compound; case; theory; remark; result
wurtzite Al0.667Sc0.333N, 180° domain wall, (10-10) wall plane; IDB* zigzag wall, one random alloy configuration, 216-site supercell; PBEsol on r²SCAN+rVV10 geometries; not checked against measurements; "domain wall energy density 156 mJ/m²; mean Eb for domain wall motion by one step, wall kept flat 306 mJ/m²"
low-density amorphous InGaZnO4 (5.53 g/cm³); "O atom (bonded to 2 In and 1 Ga; to 3 In and 1 Ga without the defect; 3.55 Å from the defect) at interstitial H (charge -1; as a hydroxyl; nearest metals Zn at 2.5 Å, Ga at 2.6 Å, In at 2.7 Å, Zn at 2.8 Å and Ga at 3.0 Å)"; r2SCAN; "not checked against measurements; a learned potential made the glass; the structure isn't a minimum in HSE06; metals trap two of the electrons, and in HSE06 such forms are almost never as stable as charge +1; includes a lasting rearrangement of the glass; without the cell's charged background, about 0.2 eV higher per unit of positive charge; with the core hole its sign may differ"; "O 1s XPS binding energy shift (initial-state approximation) referenced to the mean of all O sites in the defect-free film -0.44 eV; ΔEB(O 1s, initial state) with respect to the same site in the defect-free cell -0.04 eV"
COOH* → CO* + OH* on Al/Sc-terminated Al3Sc(111); -; harmonic transition-state theory on rev-vdW-DF2; this method missed its lab check on barriers; "200 °C forward rate constant, log10(k/s⁻¹) 9.3; 300 °C forward rate constant, log10(k/s⁻¹) 10.2; 400 °C forward rate constant, log10(k/s⁻¹) 10.9; log10 of the reverse rate constant in s⁻¹ at 300 °C, per site at unit coverages -1.3"
amorphous In-Ga-Zn oxide (In:Ga:Zn = 4:2:3); O atom (bonded to 2 In and 1 Zn at 1.93 to 2.12 Å), defect-free, quenched sample 4; r2SCAN; "such values missed their lab check; a learned potential made the glass; the sign means little, as η is near 1"; "¹⁷O quadrupole coupling constant (C_Q) 3.32 MHz; ηQ 0.95"
C2H5* → C2H4* + H* on Al/Rh-terminated RhAl(110); -; rev-vdW-DF2; -; "breaking C-H bond distance at the TS 1.35 Å; imaginary frequency of the transition state (magnitude, rigid slab) 451 cm^-1; net QTAIM charge on the adsorbate in the transition state -0.11 e; zero-point energy correction to the forward activation energy -0.12 eV"
asymmetric 61.9° grain boundary (1 -5 5)/(-7 -1 1) (Σ17) in L12 Ni3Si; -; r²SCAN + Landauer transport; "this method missed its lab check on pure metals' clean boundaries; a form of nearly equal energy has another resistance; its electronic or magnetic state is unsure"; "ASR (area-specific resistance) 11.5 fΩ m²; average probability that an electron coming from the (1 -5 5) grain is reflected 78.7 %; average probability that an electron coming from the (-7 -1 1) grain is reflected 77.0 %; Landauer conductance per unit area 0.06775 ×10¹⁵ S/m²"
single H2 molecule in an interstitial position in amorphous 1:2 Ga-Zn oxide; mean across sites adjacent to voids; HISS + transition-state theory with r²SCAN prefactors; "a learned potential made the glass; not checked against measurements"; "log10 hop frequency per second over the lowest barrier taking H2 to one H bonded to a metal plus a hydroxyl, charge 0, 100 °C 5.3; log10 hop frequency per second over the lowest barrier taking H2 to one H bonded to a metal plus a hydroxyl, charge 0, 250 °C 7.0; log10 hop frequency per second over the lowest barrier taking H2 to one H bonded to a metal plus a hydroxyl, charge 0, 400 °C 8.0"
pristine Ta(110); ordered monolayer of the phosphonic acid C12H27O3P (R-PO(OH)2 → RPO3* + H2, R = dodecyl); r²SCAN+rVV10 on rev-vdW-DF2 geometries; "not checked against measurements; a small difference, which magnifies errors"; "ΔE per added molecule (3.72 → 4.35 molecules/nm², ΔE < 0 favorable) -3.3 eV; ΔE per added molecule (4.35 → 5.21 molecules/nm², ΔE < 0 favorable) -4.1 eV"